double perovskite Ba2ScTaO6 [Fm-3m]
functional: DFT (r2SCAN)
net moment: 0.0 μB per atom

orthorhombic Rb3TaO4 [Cmc21]
functional: r2SCAN, on the structure from r2SCAN+rVV10, of the electrons alone, at long wavelengths
refractive index in r2SCAN: 1.608
birefringence in r2SCAN: 0.007

tetragonal Zr5FeSn2 [I4/mcm], pair: Fe Sn
functional: a learned potential, in random cells that it relaxed and DFT didn't
ordering energy by a learned potential: 65 meV per atom

rock-salt NaH
functional: r2SCAN+rVV10
calculated band gap: 4.4 eV